r2SCAN meta-GGA predicts that an O atom (bonded to 2 In, 1 Ga and 1 Zn; 3.83 Å from the defect) at interstitial H (charge -1; as H on metal; nearest metals Zn at 1.6 Å, Zn at 1.7 Å, Zn at 2.9 Å, Zn at 3.1 Å and In at 3.3 Å) in amorphous InGaZnO$_4$ with a low mass density of 5.53 g cm⁻³ (remark: such values missed their lab check; a learned potential made the glass; usually not the lowest form at this charge) has a quadrupole coupling C_Q of ¹⁷O of 3.46 MHz and a field-gradient asymmetry η of 0.43.